formula & symmetry & functional & result \\
\hline
sodium ytterbium osmium oxide (NaYb$_2$OsO$_6$) & Pmn2$_1$ & DFT (r2SCAN) & calculated band gap 0.29 eV \\
Sc6Ru7Ga16 & Fm-3m & DFT (r2SCAN) & unscreened plasma energy of free electrons 2.62 eV; lowest plasmon 16.87 eV; plasmonic quality −ε1/ε2 at 633 nm 0.06; sunlight absorbed by an opaque piece 44 %; daylight through a 10 nm film 31 %; mean interband ε2 from 800 to 2500 nm 44 \\